Ru (0001), bare, reaction HfCp(OMe)3 → C8H13HfO3* + H* (by C-H scission; HfCp(OMe)3 = (cyclopentadienyl)trimethoxohafnium), cell footprint 1.01 nm², gas pressure set to 10 Pa by transition-state theory on r2SCAN+rVV10 (remark: this method missed its lab check on sticking probabilities; assumes that the H is carried off; crowded by its periodic images) → log10 of the net rate per site in s⁻¹, ignoring competing reactions (150 °C) 4.1, log10 of the net rate per site in s⁻¹, ignoring competing reactions (250 °C) 4.1, log10 of the net rate per site in s⁻¹, ignoring competing reactions (350 °C) 4.1, log10 of the net rate per site in s⁻¹, ignoring competing reactions (450 °C) 4.0
Co (0001), bare, reaction Mo(MeCp)(CO)2(NO) → Mo(MeCp)(CO)2* + NO* (Mo(MeCp)(CO)2(NO) = dicarbonyl(methylcyclopentadienyl)(nitrosyl)molybdenum), cell footprint 0.84 nm², gas pressure set to 10 Pa by transition-state theory on r2SCAN+rVV10 (remark: this method missed its lab check on sticking probabilities; a higher saddle may lie on the way; other bonds change too; the product can fall back, so it assumes a further step that takes 1 s; with estimated vibrations) → log10 of the net rate per site in s⁻¹, ignoring competing reactions (150 °C) 0.5, log10 of the net rate per site in s⁻¹, ignoring competing reactions (250 °C) 0.6, log10 of the net rate per site in s⁻¹, ignoring competing reactions (350 °C) 0.6, log10 of the net rate per site in s⁻¹, ignoring competing reactions (450 °C) 0.6
amorphous SiO2 with 4.1×10¹⁴ OH/cm², reaction [C5H8N2]H* + RuO4 → [C5H8N2]ORuO2(OH)* at a full inhibitor layer of 1,3-dimethylimidazol-2-ylidene (bound by IMe + H* → C5H9N2*; 0.7 per nm²), cell footprint 1.45 nm², gas pressure set to 10 Pa by transition-state theory on HSE06-D3(BJ)//r2SCAN+rVV10 (remark: not checked against measurements; one patch of a glass that a learned potential made; the slab has a lower form; with estimated vibrations) → log10 of the net rate per site in s⁻¹, ignoring competing reactions (150 °C) -5.0, log10 of the net rate per site in s⁻¹, ignoring competing reactions (250 °C) -4.0, log10 of the net rate per site in s⁻¹, ignoring competing reactions (350 °C) -3.3
amorphous Al2O3 with 7.2×10¹⁴ OH/cm², reaction O-H* + MoCp2H2 → O-MoH2(C5H5)* + CpH (MoCp2H2 = bis(cyclopentadienyl)dihydridomolybdenum) at a full inhibitor layer of (dimethylamino)trimethylsilane (bound by SiMe3(NMe2) + H* → SiC3H9* + C2H7N; 2.7 per nm²), cell footprint 1.11 nm², gas pressure set to 10 Pa by transition-state theory on ωB97M-V//r2SCAN+rVV10 (remark: not checked against measurements; from a constrained structure, not a true saddle; one patch of a glass that a learned potential made; the final products' energy is unknown; the slab has a lower form; with estimated vibrations) → log10 of the net rate per site in s⁻¹, ignoring competing reactions (150 °C) -47.9, log10 of the net rate per site in s⁻¹, ignoring competing reactions (250 °C) -38.9, log10 of the net rate per site in s⁻¹, ignoring competing reactions (350 °C) -32.8
Cu (111), bare, reaction Si(nBu)(OH)3 → C4H11O3Si* + H* (by C-H scission; Si(nBu)(OH)3 = butyltrihydroxysilane), cell footprint 0.88 nm², gas pressure set to 10 Pa by transition-state theory on r2SCAN+rVV10 (remark: this method missed its lab check on sticking probabilities; assumes that the H is carried off; crowded by its periodic images; with estimated vibrations) → log10 of the net rate per site in s⁻¹, ignoring competing reactions (150 °C) -3.8, log10 of the net rate per site in s⁻¹, ignoring competing reactions (250 °C) -3.4, log10 of the net rate per site in s⁻¹, ignoring competing reactions (350 °C) -3.1, log10 of the net rate per site in s⁻¹, ignoring competing reactions (450 °C) -2.8
TiN(111), with a full layer of O in the places of the next N, and H on one O in three, carrying the product of O-H* + MoCl5 → O-MoCl4* + HCl, reaction MoCl4* + H2 → MoHCl3* + HCl, cell footprint 0.93 nm², gas pressure set to 10 Pa by transition-state theory on rev-vdW-DF2//r2SCAN+rVV10 (remark: not checked against measurements; a higher saddle may lie on the way; an unconfirmed saddle; from a constrained structure, not a true saddle; the precursor's own reaction is doubtful) → log10 of the net rate per site in s⁻¹, ignoring competing reactions (150 °C) -9.0, log10 of the net rate per site in s⁻¹, ignoring competing reactions (250 °C) -6.7, log10 of the net rate per site in s⁻¹, ignoring competing reactions (350 °C) -5.1, log10 of the net rate per site in s⁻¹, ignoring competing reactions (450 °C) -4.0
amorphous HfO2 with 6.7×10¹⁴ OH/cm², reaction O-H* + HfCl4 → O-HfCl3* + HCl at a full inhibitor layer of CF3COOH (bound by CF3COOH + OH* → C2O2F3* + H2O; 4.2 per nm²), less one molecule per cell,, cell footprint 1.19 nm², gas pressure set to 10 Pa by transition-state theory on optB88-vdW//r2SCAN+rVV10 (remark: not checked against measurements; from a constrained structure, not a true saddle; one patch of a glass that a learned potential made; the products lie above the transition state; with estimated vibrations) → log10 of the net rate per site in s⁻¹, ignoring competing reactions (150 °C) -1.6, log10 of the net rate per site in s⁻¹, ignoring competing reactions (250 °C) -0.9, log10 of the net rate per site in s⁻¹, ignoring competing reactions (350 °C) -0.5
Cl/Si0.5Ge0.5(100)-(2×1) (two Cl per dimer, one on each atom), reaction Cl* + SiHCl3 → H* + SiCl4, cell footprint 1.22 nm², gas pressure set to 10 Pa by transition-state theory on HSE06-D3(BJ)//r2SCAN+rVV10 (remark: r2SCAN+rVV10 missed its lab check on sticking probabilities; one random arrangement of the alloy) → log10 of the net rate per site in s⁻¹, ignoring competing reactions (150 °C) -17.4, log10 of the net rate per site in s⁻¹, ignoring competing reactions (250 °C) -14.1, log10 of the net rate per site in s⁻¹, ignoring competing reactions (350 °C) -11.9, log10 of the net rate per site in s⁻¹, ignoring competing reactions (450 °C) -10.2
W (110), bare, reaction benzaldehyde → C7H5O* + H* (by C-H scission), cell footprint 1.13 nm², gas pressure set to 10 Pa by transition-state theory on rev-vdW-DF2//r2SCAN+rVV10 (remark: this method missed its lab check on sticking probabilities; a lower path may exist; assumes that the H is carried off) → log10 of the net rate per site in s⁻¹, ignoring competing reactions (150 °C) 4.4, log10 of the net rate per site in s⁻¹, ignoring competing reactions (250 °C) 4.3, log10 of the net rate per site in s⁻¹, ignoring competing reactions (350 °C) 4.3, log10 of the net rate per site in s⁻¹, ignoring competing reactions (450 °C) 4.3
amorphous TiO2 with 4.1×10¹⁴ OH/cm², reaction O-H* + Ti(NMe2)4 → O-Ti(NMe2)3* + HNMe2 (Ti(NMe2)4 = tetrakis(dimethylamido)titanium) at a full inhibitor layer of bis(dimethylamino)dimethylsilane (bound by SiMe2(NMe2)2 + H* → SiC4H12N* + C2H7N; 2.0 per nm²), cell footprint 1.46 nm², gas pressure set to 10 Pa by transition-state theory on HSE06-D3(BJ)//r2SCAN+rVV10 (remark: not checked against measurements; one patch of a glass that a learned potential made; with estimated vibrations) → log10 of the net rate per site in s⁻¹, ignoring competing reactions (150 °C) -2.8, log10 of the net rate per site in s⁻¹, ignoring competing reactions (250 °C) -3.4, log10 of the net rate per site in s⁻¹, ignoring competing reactions (350 °C) -3.8
amorphous Ta2O5 with 4.7 OH per nm², reaction O-H* + Ru(EtCp)2 → O-Ru(EtCp)* + EtCpH (Ru(EtCp)2 = bis(ethylcyclopentadienyl)ruthenium), 1.27 nm² cell, gas at 10 Pa by transition-state theory on r2SCAN+rVV10 (remark: this method missed its lab check on sticking probabilities; one patch of a glass that a learned potential made; the slab has a lower form) → log10 of the net rate per site in s⁻¹, ignoring competing reactions (150 °C) -7.8, log10 of the net rate per site in s⁻¹, ignoring competing reactions (250 °C) -4.5, log10 of the net rate per site in s⁻¹, ignoring competing reactions (350 °C) -4.0, log10 of the net rate per site in s⁻¹, ignoring competing reactions (450 °C) -3.7
AlN(0001) with three NH2 and one NH3 per four surface Al atoms, reaction NH2* + EtOH → OEt* + NH3 (EtOH = ethanol), cell footprint 1.00 nm², gas pressure set to 10 Pa by transition-state theory on HSE06-D3(BJ)//r2SCAN+rVV10 (remark: r2SCAN+rVV10 missed its lab check on sticking probabilities; an unconfirmed saddle; the polar slab has an unscreened field; with estimated vibrations) → log10 of the net rate per site in s⁻¹, ignoring competing reactions (150 °C) -31.2, log10 of the net rate per site in s⁻¹, ignoring competing reactions (250 °C) -25.4, log10 of the net rate per site in s⁻¹, ignoring competing reactions (350 °C) -21.5, log10 of the net rate per site in s⁻¹, ignoring competing reactions (450 °C) -18.7
bare Pt(111), reaction [C6H6N]H* + Hf(NMe2)4 → [C6H6N]Hf(NMe2)3* + HNMe2 (Hf(NMe2)4 = tetrakis(dimethylamido)hafnium) at a full inhibitor layer of aniline (bound by aniline → aniline*; 1.8 per nm²), 1.67 nm² cell, gas at 10 Pa by transition-state theory on rev-vdW-DF2//r2SCAN+rVV10 (remark: not checked against measurements; with estimated vibrations) → log10 of the net rate per site in s⁻¹, ignoring competing reactions (150 °C) -1.3, log10 of the net rate per site in s⁻¹, ignoring competing reactions (250 °C) -2.2, log10 of the net rate per site in s⁻¹, ignoring competing reactions (350 °C) -2.8
Ir (111), bare, reaction HfCl4 → HfCl3* + Cl*, cell footprint 1.02 nm², gas pressure set to 10 Pa by transition-state theory on r2SCAN+rVV10 (remark: this method missed its lab check on sticking probabilities; the product can fall back, so it assumes a further step that takes 1 s) → log10 of the net rate per site in s⁻¹, ignoring competing reactions (150 °C) -3.9, log10 of the net rate per site in s⁻¹, ignoring competing reactions (250 °C) -3.0, log10 of the net rate per site in s⁻¹, ignoring competing reactions (350 °C) -2.4, log10 of the net rate per site in s⁻¹, ignoring competing reactions (450 °C) -1.9
amorphous Si3N4 with 4.3×10¹⁴ cm⁻² NH2 and 4.3×10¹⁴ cm⁻² NH, reaction [C2H2N3]* + Mo(CO)6 → [C2H2N3]Mo(CO)5* + CO at a full inhibitor layer of 1,2,4-triazole (bound by triazole + NH2* → C2H2N3* + NH3; 3.4 per nm²), cell footprint 1.16 nm², gas pressure set to 10 Pa by transition-state theory on ωB97M-V//r2SCAN+rVV10 (remark: not checked against measurements; its edge-sharing tetrahedra may be unusually reactive; one patch of a glass that a learned potential made; the slab has a lower form; with estimated vibrations) → log10 of the net rate per site in s⁻¹, ignoring competing reactions (150 °C) -6.6, log10 of the net rate per site in s⁻¹, ignoring competing reactions (250 °C) -5.3, log10 of the net rate per site in s⁻¹, ignoring competing reactions (350 °C) -4.3
Mo native oxide, modeled as a-MoO3 with 4.1 OH/nm², reaction Ru(dmbd)(CO)3 → Ru(dmbd)(CO)2* + CO (Ru(dmbd)(CO)3 = tricarbonyl(2,3-dimethylbutadiene)ruthenium), cell footprint 1.46 nm², gas pressure set to 10 Pa by transition-state theory on HSE06-D3(BJ)//r2SCAN+rVV10 (remark: r2SCAN+rVV10 missed its lab check on sticking probabilities; an approximate top, which may be no true saddle; an electron probably moves on adsorption; its electronic state is in doubt; one patch of a glass that a learned potential made) → log10 of the net rate per site in s⁻¹, ignoring competing reactions (150 °C) -5.5, log10 of the net rate per site in s⁻¹, ignoring competing reactions (250 °C) -4.7, log10 of the net rate per site in s⁻¹, ignoring competing reactions (350 °C) -4.2, log10 of the net rate per site in s⁻¹, ignoring competing reactions (450 °C) -3.7
Mo (110), bare, reaction [C4H9S]* + Mo(CO)6 → [C4H9S]Mo(CO)5* + CO at a full inhibitor layer of butanethiol (bound by BuSH → C4H9S* + ½ H2; 5.9 per nm²), cell footprint 1.54 nm², gas pressure set to 10 Pa by transition-state theory on rev-vdW-DF2//r2SCAN+rVV10 (remark: not checked against measurements; a structure isn't fully relaxed; from a constrained structure, not a true saddle; the final products' energy is unknown; with estimated vibrations) → log10 of the net rate per site in s⁻¹, ignoring competing reactions (150 °C) -60.9, log10 of the net rate per site in s⁻¹, ignoring competing reactions (250 °C) -49.7, log10 of the net rate per site in s⁻¹, ignoring competing reactions (350 °C) -42.0